First-principles data

GGA-PBEsol predicts that a coherent, periodic (001) multilayer of perovskite-phase SrTiO3 and SrHfO3 (1/3 period, free-standing, monoclinic Pc, apc ≤ bpc) (remark: the same calculation in r2SCAN+rVV10 missed its lab check; the cell is polar, so this may be a frozen ferroelectric's response; omits the quantum motion that keeps real SrTiO3 non-polar) has a soft-mode frequency along the a axis of 166 cm-1, a b-axis soft-mode frequency of 166 cm-1, a soft-mode frequency along the c axis of 83 cm-1, an a-axis soft-mode contribution normalized to the a-axis ionic dielectric constant of 0.07, a soft-mode share of the b-axis lattice permittivity of 0.07 and a soft-mode fraction of the ionic dielectric constant along c of 0.11.